* Hg3FrF7 (#12): r2SCAN shifted to the HSE06 gap refractive index at 589 nm (at 36° from a) 1.76, refractive index at 589 nm (at 19° from c) 1.79, refractive index at 589 nm (along b) 1.80